optB88-vdW//rev-vdW-DF2 gives the reaction Zn(C2H5)(hfac)* → Zn(hfac)* + C2H5* on Ru(0001) (hfac: hexafluoroacetylacetonate) (remark: this method puts whole depositions too far uphill) a ΔE of reaction with adsorbates at infinite separation of -0.20 eV. RPBE//rev-vdW-DF2 predicts that the reaction NH3* → NH2* + H* on Mo(110) precovered with 12.5 CO per nm² (1.12 nm² cell) (remark: not checked against measurements; the products may have a lower form, or attract) has a ΔE of reaction with adsorbates at infinite separation of 0.40 eV.